DFT results

rhombohedral Hg2O6ScTa [R-3] by r2SCAN+rVV10 → volume 12 Å³/atom
RePt2Au2 [P-3m1] by r²SCAN → volume 16 Å³/atom